DFT results

| formula | method | remark | acceptor binding energy [eV] |
|---|---|---|---|
| Cu₂O doped to 10^18 cm⁻³ with sodium, grown at 680 °C in 10^−2 bar of hydrogen with the anion chemical potential a fraction 0 of the way from the anion-poor to the anion-rich limit, and subsequently annealed at 400 °C | HSE06 with PBEsol spin-orbit and vibrational shifts | hydrogen from H2 or its compound with the anion, whichever gives it the lower chemical potential | 0.145 |
| CuScO2, doped with 10^18 cm⁻³ Ca, grown at 1100 °C with anion share 1 and copper share 0.5 and 10^0 bar of hydrogen, annealed at 400 °C | VASP (PBEsol with hybrid band edges) | hydrogen from H2 or its compound with the anion, whichever gives it the lower chemical potential | 0.256 |
| GaN doped to 10^17 cm⁻³ with magnesium, grown at 1380 °C in 10^−2 bar of hydrogen with the anion chemical potential a fraction 1 of the way from the anion-poor to the anion-rich limit, and subsequently annealed at 800 °C | HSE (33% exact exchange) | hydrogen from H2 or its compound with the anion, whichever gives it the lower chemical potential | 0.461 |
| ZnO doped to 10^19 cm⁻³ with lithium, grown at 1300 °C in 10^0 bar of hydrogen with the anion chemical potential a fraction 1 of the way from the anion-poor to the anion-rich limit, and subsequently annealed at 1100 °C | VASP (PBEsol with hybrid band edges) | hydrogen from H2 or its compound with the anion, whichever gives it the lower chemical potential | 0.400 |